First-principles data

Compound; Symmetry; Theory; Cell volume per atom [Å³/atom]
rhombohedral MgCdSe2; R-3m; GGA-PBEsol; 21